{"compound": "AgMgGaTe3", "space_group": "C2221", "method": "r²SCAN+rVV10", "volume [Å^3/atom]": 31.2}
{"compound": "TiGe", "space_group": "Pnma, no. 62", "method": "DFT-LDA", "volume [Å^3/atom]": 15.2}